DFT results

* HfSSe [P-3m1]: r²SCAN (remark: doubtful: it includes the strain energy of another functional's geometry) enthalpy of formation -1.69 eV per atom
* CdHgZn2Te4 [P-4m2]: r²SCAN enthalpy of formation -0.46 eV per atom
* Zr2N2O [I4/mmm]: PBEsol enthalpy of formation -2.23 eV per atom
* EuCa2Zn2 [Cmmm]: PBEsol enthalpy of formation -0.16 eV per atom
* In3Al2PAs4 [R3m]: PBEsol enthalpy of formation -0.28 eV per atom
* SrMgTaPt2 [I-4m2]: MACE-MPA-0 (machine-learned potential) enthalpy of formation -0.59 eV per atom
* Hf2ZrTe4SSe [Cm]: r2SCAN+D3(BJ)-ATM enthalpy of formation -1.23 eV per atom
* VW3CN3 [Amm2]: r2SCAN+SOC enthalpy of formation -0.49 eV per atom
* Co2InGe2 [P-3m1]: vdW-DF-cx enthalpy of formation -0.10 eV per atom
* ScRhPt2 [P4/mmm]: r²SCAN enthalpy of formation -0.99 eV per atom
* Zr2AlN3 [Immm]: revTPSS (remark: doubtful: it includes the strain energy of another functional's geometry) enthalpy of formation -1.50 eV per atom
* RbNaTe [P4/nmm]: r²SCAN enthalpy of formation -1.22 eV per atom
* B4P2BiSb [P-4m2]: RPA@r2SCAN enthalpy of formation 0.15 eV per atom
* ordered Hf0.5Zr1.5Pt [P4mm]: r²SCAN enthalpy of formation -0.79 eV per atom
* ScGeTe [P4/nmm]: PET-MAD-S 1.6 (machine-learned potential) enthalpy of formation -0.91 eV per atom
* Zn3Al2O6 [R3m]: PBEsol enthalpy of formation -2.14 eV per atom
* ordered Cd0.5Hg0.5Te [Pmm2]: LDA (remark: doubtful: it includes the strain energy of another functional's geometry) enthalpy of formation -0.23 eV per atom
* YZr3 [P4/mmm]: AM05 enthalpy of formation 0.09 eV per atom
* Ag2InBSe4 [I-4]: PET-OMat-S (machine-learned potential) enthalpy of formation -0.24 eV per atom
* KCd2GaSe4 [I-4]: r2SCAN+rVV10 (remark: doubtful: it includes the strain energy of another functional's geometry) enthalpy of formation -0.76 eV per atom
* Fe2Pd2Al [R-3m]: PET-OMat-S (machine-learned potential) enthalpy of formation -0.31 eV per atom
* Tl2HSeBr [P21/m]: MACE-MPA-0 (machine-learned potential) (remark: doubtful: it relaxed to a cell whose proportions differ from the given one's by over 8%) enthalpy of formation -0.54 eV per atom
* CaPdTe [P-6m2]: AM05+SOC enthalpy of formation -1.03 eV per atom
* Zn2CdO3 [Immm]: SCAN+rVV10 enthalpy of formation -1.43 eV per atom